DFT results

Crystal & Space group & System & Method & Remark & Result \\
\hline
Cd2SSe & P3m1 & - & Stillinger-Weber (force field) & - & G_VRH 35.89 GPa; Hill-averaged Young's modulus 89.05 GPa; C11 107.1 GPa; C12 34.47 GPa; C13 30.08 GPa; C33 111.5 GPa \\
orthorhombic HfTiTe₄ (hafnium titanium telluride) & #65 & - & DFT-r2SCAN & - & mass per unit volume 6.668 g/cc; average distance from each atom to its closest neighbor 2.766 Å; unit cell dimension a 9.601 Å; cell parameter along the b axis 9.709 Å; unit-cell edge length c 3.937 Å; mean bond length between the Te site and its 3 nearest neighbours 2.805 Å \\
hafnium oxide & - & two-dimensional crystal & DFT-HSE06 & - & electron affinity (EA) 2.57 eV \\
ZrTi3Si2Ge2 & Pm & +0.8% biaxial strain in the (010) plane & DFT-r2SCAN & - & unit cell dimension a 5.185 Å; cell parameter along the b axis 3.659 Å; unit-cell edge length c 7.334 Å; mass per unit volume 5.558 g/cc; average distance from each atom to its closest neighbor 2.556 Å; minimum distance from Zr to its nearest neighbors 2.667 Å \\
SnPt2Sb2Te6 & R3m & -2% biaxial strain in the (0001) plane & rev-vdW-DF2 & - & lattice strain Δd/d_0 of the (0001) planes 2.909 % \\
Cd3S2Se & Cm & -1.5% biaxial strain in the (100) plane & DFT-PBEsol & - & maximum distance from Cd to its first-shell neighbors 2.622 Å; lattice strain Δd/d_0 of the (100) planes 1.844 % \\
tetragonal PbLaV₂O₅ (lead lanthanum vanadium oxide) & #123 & - & DFT-PBEsol & - & magnetic moment 0.27 μ_B/atom \\
tetragonal Mg₅S₂Se₂Te & #107 & - & PET-MAD-S 1.6 (machine-learned potential) & - & G_VRH 37.69 GPa; Hill-averaged Young's modulus 92.33 GPa; C11 122.6 GPa; C12 28.16 GPa; C13 34.33 GPa; C33 74.85 GPa \\
cubic HgV₂S₄ (mercury vanadium sulfide) & #227 & - & DFT-HSE06 & - & maximum spin magnetic moment on a single atom 1.911 μB \\
KMn2F6 & Imma & - & PBE+U & - & maximum spin magnetic moment on a single atom 4.600 μB \\
monoclinic C₃Mo₂N₄Ti₅ & #8 & - & MACE-MPA-0 (machine-learned potential) & - & ΔE_f -1.14 eV per atom \\
rhombohedral AsIZn₂ & #166 & - & DFT-PBEsol & - & ΔE_f -0.17 eV per atom \\
Ag2Cu3InSn2 & Pm & at 3 GPa & PBE+D3 & - & cell volume per atom 17.4 Å^3/atom \\
orthorhombic GeNi₂Si & #26 & - & PET-OMat-S (machine-learned potential) & - & wavenumber of the lowest-lying optical phonon at the Brillouin zone centre (negative if imaginary) 122.0 cm^-1 \\
high quartz (silica) & - & - & DFT-PBE & doubtful & m_h* (harmonic average over directions) 3.014 mₑ \\
tetragonal Ba₂AuGaCl₈ (barium gold gallium chloride) & #99 & - & rev-vdW-DF2 & doubtful & density of states N(E) averaged over approximately E_F ± 0.4 eV 0.134 states/eV per atom \\